Computed values

free-standing rutile (P42/mnm) TiO₂(110) slab with 6 cation layers, 1 Ge (on Ti) per 38 Å² 2×1 cell, clean faces, dopants at the film centre
functional: r²SCAN+rVV10
remark: not checked against measurements
solution energy (taking up rutile GeO2 and giving off rutile TiO2): 0.317 eV per Ge
magnitude of the dopant-induced change in the vacuum potential step across the slab: 0.02 eV